Simulation summary

## LiMnO₄·3H₂O [P6₃mc, No. 186]
r2SCAN+rVV10 and r2SCAN results
remark: signs depend on the cell's orientation
piezoelectric strain coefficient (d15): -4.6 pC/N
piezoelectric strain coefficient (d31): 0.2 pC/N
piezoelectric strain coefficient (d33): 1.0 pC/N

## Rb₂SnO₂ [P2₁2₁2₁, No. 19]
r2SCAN results
remark: signs depend on the cell's orientation
piezoelectric strain coefficient (d14): -6.2 pC/N
piezoelectric strain coefficient (d25): -9.3 pC/N
piezoelectric strain coefficient (d36): -2.9 pC/N

## Ba₆Nb₂O₁₁ [P1, No. 1]
r2SCAN results
remark: signs depend on the cell's orientation
piezoelectric strain coefficient (d21): -0.8 pC/N
piezoelectric strain coefficient (d22): 2.0 pC/N
piezoelectric strain coefficient (d23): -0.6 pC/N
piezoelectric strain coefficient (d24): -1.6 pC/N
piezoelectric strain coefficient (d25): 0.3 pC/N
piezoelectric strain coefficient (d26): 0.8 pC/N

## Mg₂Cd₂Te₃Se [C2, No. 5]
r2SCAN+rVV10 and r2SCAN results
remark: signs depend on the cell's orientation
piezoelectric strain coefficient (d34): 6.7 pC/N
piezoelectric strain coefficient (d36): 4.4 pC/N

## Cu₅Sc₅O₁₃ [P1, No. 1]
PBEsol+U results
remark: signs depend on the cell's orientation
piezoelectric strain coefficient (d21): -0.6 pC/N
piezoelectric strain coefficient (d22): 0.8 pC/N
piezoelectric strain coefficient (d23): 1.0 pC/N
piezoelectric strain coefficient (d24): -4.3 pC/N
piezoelectric strain coefficient (d25): 4.6 pC/N
piezoelectric strain coefficient (d26): 1.0 pC/N

## kesterite Ag2ZnGeS4 [I-4]
r2SCAN results
remark: signs depend on the cell's orientation
piezoelectric strain coefficient (d14): 16.6 pC/N
piezoelectric strain coefficient (d15): -1.2 pC/N
piezoelectric strain coefficient (d31): -1.1 pC/N
piezoelectric strain coefficient (d36): 4.9 pC/N

## Ca₂AlVO₅ [Cm, No. 8]
r2SCAN+U and HSE06 results
remark: signs depend on the cell's orientation
piezoelectric strain coefficient (d31): -0.6 pC/N
piezoelectric strain coefficient (d32): 2.4 pC/N
piezoelectric strain coefficient (d33): -0.5 pC/N
piezoelectric strain coefficient (d35): 3.1 pC/N

## ZnIn2Te4 [I-4]
r2SCAN+rVV10 and r2SCAN results
remark: signs depend on the cell's orientation
piezoelectric strain coefficient (d14): -5.4 pC/N
piezoelectric strain coefficient (d15): 2.1 pC/N
piezoelectric strain coefficient (d31): 1.7 pC/N
piezoelectric strain coefficient (d36): -5.7 pC/N